Simulation summary

r2SCAN+U predicts that Rb3V2Br7 (Cmmm) has a ΔH$_{f}$ of -1.59 eV atom⁻¹.
r2SCAN+rVV10 predicts that ordered BeTe$_{0.5}$Se$_{0.5}$ (I-42d, #122) has a ΔH$_{f}$ of -0.68 eV atom⁻¹.
r2SCAN+U predicts that Rb$_{4}$LiFe$_{2}$O$_{8}$ (Pmn2$_{1}$, #31) has a ΔH$_{f}$ of -1.48 eV atom⁻¹.
PBE0 gives BaPbF$_{4}$ (Pmn2$_{1}$, #31) (spin-unpolarized) a ΔH$_{f}$ of -3.22 eV atom⁻¹.
DFT-r2SCAN gives L10 NiZn a ΔH$_{f}$ of -0.25 eV atom⁻¹.
DFT-r2SCAN gives orthorhombic Mn$_{2}$B a ΔH$_{f}$ of -0.28 eV atom⁻¹. Measurements on Mn2B (tetragonal, I4/mcm) find a formation enthalpy of -91.6 kJ/mol, or -0.316 eV/atom (298 K).
r2SCAN+U gives Cs$_{2}$Co$_{2}$O$_{5}$ (C2/m, #12) a ΔH$_{f}$ of -1.14 eV atom⁻¹.
DFT-r2SCAN predicts that Heusler Fe$_{2}$CrSi has a ΔH$_{f}$ of -0.08 eV atom⁻¹.
r2SCANh predicts that MgSnN2 (R-3m) has a ΔH$_{f}$ of -0.43 eV atom⁻¹.
DFT-r2SCAN predicts that Li$_{2}$ZrCl$_{6}$ (P-31m, #162) has a ΔH$_{f}$ of -2.08 eV atom⁻¹.
DFT-r2SCAN predicts that CuAlSi$_{2}$N$_{4}$ (I-4, #82) has a ΔH$_{f}$ of -1.07 eV atom⁻¹.
vdW-DF-cx gives TlOsO$_{3}$ (R-3, #148) a ΔH$_{f}$ of -0.93 eV atom⁻¹.